Simulation summary

crystal	symmetry	system	method	remark	formation energy from the elements [eV/atom]
tungsten titanium carbide W2Ti3C5	R-3m	-	PET-OMat-S (machine-learned potential)	-	-0.49
Pb2ZnO2Cl2	C2/m	-	LDA	doubtful: it includes the strain energy of another functional's geometry	-1.45
intermetallic Ti2VPt	Ama2	-	r2SCAN	-	-0.64
intermetallic ZrV2	P6/mmm	-	r2SCAN	-	0.35
cadmium zinc telluride Cd2ZnTe3	Immm	-	PBEsol	-	-0.21
ZrV2SeS5	Cm	-	rev-vdW-DF2	-	-1.14
Al7P2As3Sb2	R3m	-	r2SCAN	-	-0.50
intermetallic AlMo	R-3m	-	RPA@r2SCAN	-	-0.01
magnesium cadmium zinc sulfide Mg2CdZnS4	Cm	Cm order	PET-OMat-S (machine-learned potential)	-	-1.07
Zn4Mg3Se3Te4	R3m	-	vdW-DF2	doubtful: it includes the strain energy of another functional's geometry	-0.77
titanium bismuth antimonide Ti2BiSb3	Fmm2	-	PET-OMAD-S (machine-learned potential)	-	-0.39
C4Cl6	C2/m	-	HSE06+D3(BJ)	doubtful: it includes the strain energy of another functional's geometry	0.10
La5P4S	Immm	-	PET-OMat-S (machine-learned potential)	-	-1.75
PbTeO3	P21/c	-	MS2	doubtful: it includes the strain energy of another functional's geometry	-1.23
CeZnIn	P63/mmc	-	PBEsol	-	-0.31
titanium tantalum selenide TiTa2Se4	C2/m	-	PBEsol	-	-0.92
intermetallic Ru3Cu2Al5	P2/m	-	r2SCAN	-	-0.64
lithium iridium oxide Li5IrO4	C2/m	-	TM	doubtful: it includes the strain energy of another functional's geometry	-1.59
SnPbSSe	Pmmn	-	HSE06	doubtful: it includes the strain energy of another functional's geometry	-0.45
Co3Ga2Al	I4/mmm	-	PET-OMat-S (machine-learned potential)	-	-0.38
intermetallic Mo2Au	I4/mmm	-	RPA@r2SCAN	-	0.27
yttrium zirconium nitride Y4ZrN5	I4/m	-	PET-MAD-S 1.6 (machine-learned potential)	-	-2.01
intermetallic YMn3Ni2	P6/mmm	-	PBEsol	not the ground state	-0.04
Sn4CdSe2Te3	R3m	-	MACE-MPA-0 (machine-learned potential)	-	-0.36
pyrochlore Lu2V2O7	-	spins ferromagnetic	PBEsol	-	-2.99
YPd2Sb	Fm-3m	-	MACE-MPA-0 (machine-learned potential)	-	-0.86
TiAgNiGa	F-43m	-	HSE06	doubtful: it includes the strain energy of another functional's geometry	-0.21
Zr3TiSe2Te6	P2/m	-	r2SCAN+rVV10	-	-1.11
calcium silver gold arsenide Ca2AgAuAs2	P-6m2	-	r2SCAN-L	doubtful: it includes the strain energy of another functional's geometry	-0.84
Cu4GeTe5	R-3m	-	PET-OMat-S (machine-learned potential)	-	0.01
YPdTl	P-62m	-	PET-MAD-S 1.6 (machine-learned potential)	-	-0.74
titanium niobium molybdenum carbide Ti2Nb3MoC4	P3m1	-	PET-OMat-S (machine-learned potential)	-	-0.39